compound, symmetry, method, remark, "energy of mixing ΔE_mix (reference states: CsCaHF2 and CsCaHCl2, both in space group P4/mmm) [meV/atom]"
Cs2Ca2H2Cl3F, #69, PET-MAD-S 1.6 (machine-learned potential), doubtful: the cell and its end members may not have kept one structure, 25.29